First-principles data

HSE06 run on Sr5Ge3 in I4/mcm, lanthanum replacing strontium (LaSr) (4-fold site), 10% La (remark: doubtful: the average over energy may be far from the value at the Fermi level itself, and can even change the other way) finished: DOS near EF (about ±0.4 eV) = 0.263 states/eV per atom
v2-sregTM run on TiNb3 in Fm-3m, scandium replacing titanium (ScTi), 1 in 8 finished: DOS near EF (about ±0.4 eV) = 1.635 states/eV per atom